Simulation summary

compound & space group & system & theory & remark & result \\
\hline
monoclinic HfO2 & P21/c & Ba on Hf's site next to Ta on Hf's site, charge -2, spin 1/2, about C1 symmetry, nucleus: O with 1 Hf at 1.99 Å, 1 Ta at 1.99 Å and 1 Ba at 2.55 Å, 1.99 Å from the atom with the most spin & DD-PBE0 on HSE06 geometries & - & a_iso(¹⁷O) 5.24 MHz; axial component of the ¹⁷O hyperfine tensor, (A∥ − A_iso)/2 -3.84 MHz; e²qQ/h for ¹⁷O -2.20 MHz; Voronoi atomic spin population ρ 0.042 electrons \\
alpha-Al2O3 & R-3c & Ta on Al's site, charge -1, spin 3/2, about C3 symmetry, nucleus: O with 3 Al at 1.81 to 1.99 Å and 1 Ta at 2.16 Å, 2.16 Å from the atom with the most spin, mean of 3 alike & DD-PBE0 on HSE06 geometries & - & a_iso(¹⁷O) -1.49 MHz; axial component of the ¹⁷O hyperfine tensor, (A∥ − A_iso)/2 1.49 MHz; e²qQ/h for ¹⁷O 2.47 MHz; Voronoi atomic spin population ρ 0.091 electrons \\
wurtzite zinc oxide & - & complex formed by Ag on the Zn site and Li on the Zn site (Ag_Zn–Li_Zn), charge 0, spin 1, about Cs symmetry, nucleus: O with 3 Zn at 1.95 to 1.99 Å and 1 Ag at 2.12 Å, 2.12 Å from the atom with the most spin, mean of 2 alike & r2SCAN on HSE06 geometries & in a test radical the isotropic part was over 25% off the all-electron value & a_iso(¹⁷O) -13.4 MHz; axial component of the ¹⁷O hyperfine tensor, (A∥ − A_iso)/2 -9.35 MHz \\
hexagonal lanthana & - & Co on the La site (Co_La), charge +1, spin 5/2, about C3v symmetry, nucleus: O with 1 Co at 1.79 Å and 3 La at 2.62 to 2.70 Å, 1.79 Å from the atom with the most spin, mean of 3 alike & PBEsol on HSE06 geometries & - & a_iso(¹⁷O) -9.50 MHz; axial component of the ¹⁷O hyperfine tensor, (A∥ − A_iso)/2 1.66 MHz; e²qQ/h for ¹⁷O 1.90 MHz; Voronoi atomic spin population ρ 0.467 electrons \\
monoclinic zirconium dioxide & - & complex formed by Cl on the O site and Si on the Zr site (Cl_O–Si_Zr), charge 0, spin 1/2, on the O site with 3 Zr at a mean 2.09 Å, about C1 symmetry, nucleus: O with 4 Zr at 2.12 to 2.31 Å, 2.12 Å from the atom with the most spin & PBEsol on HSE06 geometries & this charge is never the stable one & a_iso(¹⁷O) 2.03 MHz; axial component of the ¹⁷O hyperfine tensor, (A∥ − A_iso)/2 -5.42 MHz; e²qQ/h for ¹⁷O 0.29 MHz; Voronoi atomic spin population ρ 0.064 electrons \\
HZO & Pc & complex formed by Si on the Hf site and interstitial O (Si_Hf–O_i), polar orthorhombic phase, Hf and Zr in alternate (001) planes, charge -1, spin 1/2, about C1 symmetry, nucleus: O with 1 O at 1.98 Å, 1 Hf at 2.04 Å and 2 Zr at 2.16 to 2.20 Å, 1.98 Å from the atom with the most spin & PBEsol on HSE06 geometries & this charge is never the stable one & a_iso(¹⁷O) -41.2 MHz; axial component of the ¹⁷O hyperfine tensor, (A∥ − A_iso)/2 -67.4 MHz; e²qQ/h for ¹⁷O -5.61 MHz; Voronoi atomic spin population ρ 0.422 electrons \\
α-quartz silica & - & complex formed by Ge on the Si site and Sn on the Si site (Ge_Si–Sn_Si), charge -1, spin 1/2, about C1 symmetry, nucleus: O with 1 Si at 1.58 Å and 1 Sn at 1.98 Å, 1.98 Å from the atom with the most spin & r2SCAN on HSE06 geometries & a lower, rearranged state exists; in a test radical the isotropic part was over 25% off the all-electron value & a_iso(¹⁷O) -40.5 MHz; axial component of the ¹⁷O hyperfine tensor, (A∥ − A_iso)/2 -2.99 MHz \\
rocksalt magnesium oxide & - & complex formed by B on the Mg site and F on the O site (B_Mg–F_O), charge -1, spin 1/2, about Cs symmetry, nucleus: O with 6 Mg at 2.09 to 2.13 Å, 3.02 Å from the atom with the most spin, mean of 2 alike & r2SCAN on HSE06 geometries & in a test radical the isotropic part was over 25% off the all-electron value & a_iso(¹⁷O) -15.9 MHz; axial component of the ¹⁷O hyperfine tensor, (A∥ − A_iso)/2 -1.64 MHz \\
cubic yttria & - & Al on the Y site (Al_Y), charge -1, spin 1/2, on the Y site with 6 O at a mean 2.28 Å, about C1 symmetry, nucleus: O with 4 Y at 2.22 to 2.31 Å, 4.2 Å from the atom with the most spin & PBEsol on HSE06 geometries & - & a_iso(¹⁷O) -15.9 MHz; axial component of the ¹⁷O hyperfine tensor, (A∥ − A_iso)/2 -2.94 MHz; e²qQ/h for ¹⁷O -0.96 MHz; Voronoi atomic spin population ρ 0.060 electrons \\
rutile germania & - & Cd on the Ge site (Cd_Ge), charge 0, spin 1, about D2h symmetry, nucleus: O with 2 Ge at 1.84 to 1.87 Å and 1 Cd at 2.06 Å, 2.06 Å from the atom with the most spin, mean of 4 alike & HSE & - & a_iso(¹⁷O) -22.3 MHz; axial component of the ¹⁷O hyperfine tensor, (A∥ − A_iso)/2 -21.7 MHz; e²qQ/h for ¹⁷O 9.30 MHz; quadrupole asymmetry parameter 0.15; Voronoi atomic spin population ρ 0.250 electrons; atomic s spin population ρs (PAW sphere) 0.007 electrons \\
HfSiO4 & I41/amd & La on Hf's site next to La on Hf's site, charge 0, spin 1, about C1 symmetry, nucleus: O with 1 Si at 1.61 Å and 2 La at 2.35 to 2.39 Å, 5.57 Å from the atom with the most spin & PBEsol on HSE06 geometries & the defect's images may have set the spin's place & a_iso(¹⁷O) -4.80 MHz; axial component of the ¹⁷O hyperfine tensor, (A∥ − A_iso)/2 -16.9 MHz; e²qQ/h for ¹⁷O -3.19 MHz; Voronoi atomic spin population ρ 0.219 electrons \\
anatase TiO2 & I41/amd & Cr on Ti's site, charge +2, spin 1, about Cs symmetry, nucleus: O with 1 Cr at 1.62 Å and 2 Ti at 2.18 to 2.30 Å, 1.62 Å from the atom with the most spin & DD-PBE0 on HSE06 geometries & a lower, rearranged state exists; the ground state is unsure & a_iso(¹⁷O) 5.33 MHz; axial component of the ¹⁷O hyperfine tensor, (A∥ − A_iso)/2 3.90 MHz; e²qQ/h for ¹⁷O 1.35 MHz; Voronoi atomic spin population ρ -0.128 electrons \\
tetragonal STO & I4/mcm & Mo on the Ti site (Mo_Ti), charge +1, spin 1/2, about C1 symmetry, nucleus: O with 1 Mo at 1.94 Å, 1 Ti at 2.02 Å and 2 Sr at 2.72 to 2.76 Å, 1.94 Å from the atom with the most spin & r2SCAN on HSE06 geometries & some of the distortion may be the host's own; in a test radical the isotropic part was over 25% off the all-electron value & a_iso(¹⁷O) -4.25 MHz; axial component of the ¹⁷O hyperfine tensor, (A∥ − A_iso)/2 -7.48 MHz \\
beta-gallium(III) oxide & C2/m & complex formed by Fe on the Ga site and Hf on the Ga site (Fe_Ga–Hf_Ga), charge +1, spin 5/2, on the Ga site with 6 O at a mean 2.00 Å and the Ga site with 6 O at a mean 2.00 Å, about C1 symmetry, nucleus: O with 3 Ga at 1.87 to 2.09 Å and 1 Fe at 2.05 Å, 2.05 Å from the atom with the most spin & r2SCAN on HSE06 geometries & in a test radical the isotropic part was over 25% off the all-electron value & a_iso(¹⁷O) -12.2 MHz; axial component of the ¹⁷O hyperfine tensor, (A∥ − A_iso)/2 -3.05 MHz \\
zirconium silicate & I41/amd & complex formed by La on the Zr site and Y on the Zr site (La_Zr–Y_Zr), charge 0, spin 1, about C1 symmetry, nucleus: O with 1 Si at 1.60 Å, 1 Y at 2.29 Å and 1 La at 2.40 Å, 5.61 Å from the atom with the most spin & DD-PBE0 on HSE06 geometries & the defect's images may have set the spin's place & a_iso(¹⁷O) -9.16 MHz; axial component of the ¹⁷O hyperfine tensor, (A∥ − A_iso)/2 -29.8 MHz; e²qQ/h for ¹⁷O -6.38 MHz; Voronoi atomic spin population ρ 0.357 electrons \\